## AlB7N8 (Pmm2), at 2 GPa
PBE+D3(BJ) results
a: 2.570 Å
unit-cell edge length b: 12.64 Å
c: 4.521 Å
crystal density: 2.427 g/cm^3
⟨d_NN⟩: 1.473 Å
shortest B–neighbor distance in the first coordination shell: 1.328 Å

## ZrTiO4 (Pc), +0.75% uniaxial strain along [100]
DFT-PBEsol results
a: 4.988 Å
unit-cell edge length b: 4.941 Å
c: 5.333 Å
crystal density: 5.166 g/cm^3
⟨d_NN⟩: 1.915 Å
shortest Ti–neighbor distance in the first coordination shell: 1.837 Å
experiment: unstrained ZrTiO4 (orthorhombic, Pbcn): density = 5.15 g/cm³ (theoretical density from unit cell)

## ZrSi2O6 (C222)
DFT-PBEsol results
a: 5.187 Å
unit-cell edge length b: 9.909 Å
c: 6.006 Å
crystal density: 2.618 g/cm^3
⟨d_NN⟩: 1.659 Å
shortest O–neighbor distance in the first coordination shell: 1.621 Å

## LuCr4Al8 (I4/mmm)
DFT-PBE results
a: 8.881 Å
c: 5.051 Å